DFT (r2SCAN) gives AlTi₄Mo₁₆S₃₂ (P4̄3m) a rigidity modulus of 39 GPa and a Young's modulus of elasticity of 104 GPa.

r²SCAN, of the electrons alone, at long wavelengths gives Ag₂HgZnCl₄ (I4̄2m) an optical refractive index of 1.912 and a linear birefringence of 0.109.